1. clean Co(0001) surface, surface Co atom (bonded to 9 Co, and to C of the adsorbate; level with the adsorbate-free surface's top heavy atom; one of 2 alike) beside intact adsorbed Mo(C6H6)2, coverage 1.19 per nm²: r2SCAN+rVV10 (remark: partly dissociated, with a bond stretched by over 18%) minimum Co–Co bond length 2.38 angstrom, maximum bond distance r_max(Co–Co) 2.49 angstrom, Co–C bond length to the adsorbate 2.32 angstrom